Computed values

Within HSE06@PBE, Sr$_{2}$ZrSnO$_{6}$ [P4/mmm] is found to have a computed E$_{gap}$ of 4.40 eV.